[r²SCAN+D3(BJ)] Cd5Se4Te [I-4], (100) surface, 19.5 Å film: ionization potential = 5.74 eV
[MACE-MPA-0 (machine-learned potential)] monoclinic AlInBi4Se8 [P2/m]: bulk modulus = 23 GPa
[HSE06] tetragonal LaAu2Zn2 [I4/mmm] (remark: doubtful: it includes the strain energy of another functional's geometry): energy of formation = -0.59 eV per atom
[mBEEF] Sr2CdTeO6 [C2/m], (010) surface, 11.5 Å film: ionization potential = 6.45 eV